Simulation summary

r²SCAN + SOC gives holes in half-Heusler TiPtSn (F-43m) (remark: The undoped crystal's own electrons and holes change the coefficient by 10 μV/K or more up to 10¹⁸ per cm³ at 600 K and up to 10¹⁹ at 900 K, and the second set's often at heavier doping and lower temperature too. Those values hang on the gap, and on giving electrons and holes the same relaxation time) a maximum S²σ/τ at 300 K of 11 ×10¹⁰ W/(m K² s), a maximum S²σ/τ at 600 K of 31 ×10¹⁰ W/(m K² s) and a maximum S²σ/τ at 900 K of 55 ×10¹⁰ W/(m K² s).

HSE06 + SOC gives mobile electrons in Na2AuBi (Cmcm) a maximum S²σ/τ at 600 K for abs(S) ≥ 100 μV/K of 23 ×10¹⁰ W/(m K² s) and a maximum S²σ/τ at 900 K for abs(S) ≥ 100 μV/K of 51 ×10¹⁰ W/(m K² s).

HSE06 + SOC predicts that hole carriers in Ag3SF (R3) has a maximum S²σ/τ at 300 K for abs(S) ≥ 100 μV/K of 18 ×10¹⁰ W/(m K² s).

r²SCAN + SOC predicts that electrons in Cu2Al2Se3S (C2) has a maximum S²σ/τ at 300 K of 3.0 ×10¹⁰ W/(m K² s), a maximum S²σ/τ at 600 K of 12 ×10¹⁰ W/(m K² s) and a maximum S²σ/τ at 900 K of 27 ×10¹⁰ W/(m K² s).

HSE06 + SOC gives mobile electrons in Y2MgPdO6 (P21/c) a maximum S²σ/τ at 300 K of 13 ×10¹⁰ W/(m K² s), a maximum S²σ/τ at 600 K of 23 ×10¹⁰ W/(m K² s) and a maximum S²σ/τ at 900 K of 26 ×10¹⁰ W/(m K² s).

r²SCAN + SOC gives mobile electrons in 2H-copper indium oxide (remark: The undoped crystal's own electrons and holes change the coefficient by 10 μV/K or more up to 10¹⁸ per cm³ at 600 K and up to 10¹⁹ at 900 K, and the second set's often at heavier doping and lower temperature too. Those values hang on the gap, and on giving electrons and holes the same relaxation time. r2SCAN usually makes a gap too narrow. HSE06 gives these bands a gap of 1.68 eV) a maximum S²σ/τ at 300 K of 2.9 ×10¹⁰ W/(m K² s), a maximum S²σ/τ at 600 K of 8.9 ×10¹⁰ W/(m K² s) and a maximum S²σ/τ at 900 K of 16 ×10¹⁰ W/(m K² s).

HSE06 + SOC gives mobile electrons in chalcopyrite silver gallium ditelluride a maximum S²σ/τ at 300 K of 1.2 ×10¹⁰ W/(m K² s), a maximum S²σ/τ at 600 K of 7.3 ×10¹⁰ W/(m K² s) and a maximum S²σ/τ at 900 K of 21 ×10¹⁰ W/(m K² s).

r²SCAN + SOC gives hole carriers in Ag2ZrTeO6 (R-3) a maximum S²σ/τ at 300 K of 17 ×10¹⁰ W/(m K² s), a maximum S²σ/τ at 600 K of 20 ×10¹⁰ W/(m K² s) and a maximum S²σ/τ at 900 K of 20 ×10¹⁰ W/(m K² s).

HSE06 + SOC gives hole carriers in CaTi4O9 (P4/n) a maximum S²σ/τ at 300 K of 18 ×10¹⁰ W/(m K² s), a maximum S²σ/τ at 600 K of 23 ×10¹⁰ W/(m K² s) and a maximum S²σ/τ at 900 K of 21 ×10¹⁰ W/(m K² s).

HSE06 + SOC gives hole carriers in Cu2GaAlS4 (I-4) a maximum S²σ/τ at 300 K of 16 ×10¹⁰ W/(m K² s), a maximum S²σ/τ at 600 K of 45 ×10¹⁰ W/(m K² s) and a maximum S²σ/τ at 900 K of 68 ×10¹⁰ W/(m K² s).

HSE06 + SOC predicts that electrons in SrSn4Te5 (Immm) has a maximum S²σ/τ at 300 K of 13 ×10¹⁰ W/(m K² s), a maximum S²σ/τ at 600 K of 50 ×10¹⁰ W/(m K² s) and a maximum S²σ/τ at 900 K of 110 ×10¹⁰ W/(m K² s).

r²SCAN + SOC gives mobile electrons in CaZrV2O8 (I-4m2) a maximum S²σ/τ at 300 K of 4.1 ×10¹⁰ W/(m K² s), a maximum S²σ/τ at 600 K of 11 ×10¹⁰ W/(m K² s) and a maximum S²σ/τ at 900 K of 19 ×10¹⁰ W/(m K² s).

HSE06 + SOC gives mobile electrons in Ag2SnTe3 (Cmc21) a maximum S²σ/τ at 300 K for abs(S) ≥ 100 μV/K of 0.96 ×10¹⁰ W/(m K² s).

r²SCAN + SOC gives mobile electrons in stannite Cu2CdGeTe4 (remark: The undoped crystal's own electrons and holes change the coefficient by 10 μV/K or more up to 10¹⁹ per cm³ at 300 K, up to 10¹⁹ at 600 K and up to 10²⁰ at 900 K, and the second set's often at heavier doping and lower temperature too. Those values hang on the gap, and on giving electrons and holes the same relaxation time. r2SCAN usually makes a gap too narrow. HSE06 gives these bands a gap of 0.48 eV) a maximum S²σ/τ at 300 K for abs(S) ≥ 100 μV/K of 3.6 ×10¹⁰ W/(m K² s) and a maximum S²σ/τ at 600 K for abs(S) ≥ 100 μV/K of 9.8 ×10¹⁰ W/(m K² s).

HSE06 + SOC gives electrons in Ca2Ge (Pnma) a maximum S²σ/τ at 300 K of 9.1 ×10¹⁰ W/(m K² s), a maximum S²σ/τ at 600 K of 28 ×10¹⁰ W/(m K² s) and a maximum S²σ/τ at 900 K of 51 ×10¹⁰ W/(m K² s).

r²SCAN + SOC predicts that mobile electrons in C7H7MgNO6 (C2/c) has a maximum S²σ/τ at 300 K of 8.6 ×10¹⁰ W/(m K² s), a maximum S²σ/τ at 600 K of 13 ×10¹⁰ W/(m K² s) and a maximum S²σ/τ at 900 K of 13 ×10¹⁰ W/(m K² s).

HSE06 + SOC gives electrons in SbSBr (Pnma) a maximum S²σ/τ at 300 K of 15 ×10¹⁰ W/(m K² s), a maximum S²σ/τ at 600 K of 26 ×10¹⁰ W/(m K² s) and a maximum S²σ/τ at 900 K of 34 ×10¹⁰ W/(m K² s).

r²SCAN + SOC gives hole carriers in CeHf3O8 (P-1) a maximum S²σ/τ at 300 K of 11 ×10¹⁰ W/(m K² s), a maximum S²σ/τ at 600 K of 13 ×10¹⁰ W/(m K² s) and a maximum S²σ/τ at 900 K of 15 ×10¹⁰ W/(m K² s).

HSE06 + SOC gives mobile electrons in Cu2CdSiSe3S (Cm) a maximum S²σ/τ at 900 K for abs(S) ≥ 100 μV/K of 8.2 ×10¹⁰ W/(m K² s).

HSE06 + SOC gives mobile electrons in ZnIn2Te2S2 (P1) a maximum S²σ/τ at 300 K for abs(S) ≥ 100 μV/K of 1.6 ×10¹⁰ W/(m K² s) and a maximum S²σ/τ at 600 K for abs(S) ≥ 100 μV/K of 4.8 ×10¹⁰ W/(m K² s).

r²SCAN + SOC predicts that mobile electrons in defect chalcopyrite cadmium aluminum selenide has a maximum S²σ/τ at 300 K of 2.0 ×10¹⁰ W/(m K² s), a maximum S²σ/τ at 600 K of 5.4 ×10¹⁰ W/(m K² s) and a maximum S²σ/τ at 900 K of 11 ×10¹⁰ W/(m K² s).

HSE06 + SOC gives mobile electrons in Ca2AlF7 (Pnma) a maximum S²σ/τ at 300 K of 3.2 ×10¹⁰ W/(m K² s), a maximum S²σ/τ at 600 K of 8.9 ×10¹⁰ W/(m K² s) and a maximum S²σ/τ at 900 K of 16 ×10¹⁰ W/(m K² s).

r²SCAN + SOC predicts that mobile electrons in Sr6Mg7H26 (C2/m) has a maximum S²σ/τ at 300 K of 8.6 ×10¹⁰ W/(m K² s), a maximum S²σ/τ at 600 K of 15 ×10¹⁰ W/(m K² s) and a maximum S²σ/τ at 900 K of 20 ×10¹⁰ W/(m K² s).

r²SCAN + SOC gives hole carriers in tetragonal strontium hafnium oxide (I4/mcm) a maximum S²σ/τ at 300 K of 32 ×10¹⁰ W/(m K² s), a maximum S²σ/τ at 600 K of 58 ×10¹⁰ W/(m K² s) and a maximum S²σ/τ at 900 K of 70 ×10¹⁰ W/(m K² s).